[HSE06 + transition-state theory with r²SCAN prefactors] Cl on O's site in amorphous In-Zn oxide (In:Zn = 1:2), mean over sites (remark: a learned potential made the glass; not checked against measurements; a lower hop is often missed; one hop doesn't show how mobile it is): log10 of the lowest-barrier hop rate per second, charge +1, Cl moving to another site, at 100 °C = -13.5, log10 of the lowest-barrier hop rate per second, charge +1, Cl moving to another site, at 250 °C = -5.9, log10 of the lowest-barrier hop rate per second, charge +1, Cl moving to another site, at 400 °C = -1.7
[r²SCAN + transition-state theory] interstitial H in amorphous In-Ti oxide (In:Ti = 5:1), mean over sites (remark: a learned potential made the glass; not checked against measurements; only 5 of 18 sites gave a value): order of magnitude (log10) of the per-second rate of the lowest-barrier hop from H on metal to hydroxyl at 100 °C, charge -1 = 3.5, order of magnitude (log10) of the per-second rate of the lowest-barrier hop from H on metal to hydroxyl at 250 °C, charge -1 = 6.3, order of magnitude (log10) of the per-second rate of the lowest-barrier hop from H on metal to hydroxyl at 400 °C, charge -1 = 7.9
[HISS + transition-state theory with r²SCAN prefactors] V_O filled by one H in amorphous In-Zn-O, In:Zn = 1:5, avg. over sites (remark: a learned potential made the glass; not checked against measurements; in r2SCAN it would probably ionise first at some sites): order of magnitude (log10) of the per-second rate of the lowest-barrier hop from H on metal to hydroxyl at 100 °C, charge +1 = -6.3, order of magnitude (log10) of the per-second rate of the lowest-barrier hop from H on metal to hydroxyl at 250 °C, charge +1 = -0.7
[r²SCAN + transition-state theory] O-site F in amorphous Ga-Zn mixed oxide ([Ga]:[Zn] = 5:1), avg. over sites (remark: a learned potential made the glass; not checked against measurements; a lower hop is often missed; one hop doesn't show how mobile it is): log10 of the lowest-barrier hop rate per second, charge +1, F moving to another site, at 100 °C = -3.8, log10 of the lowest-barrier hop rate per second, charge +1, F moving to another site, at 250 °C = 1.1, log10 of the lowest-barrier hop rate per second, charge +1, F moving to another site, at 400 °C = 3.8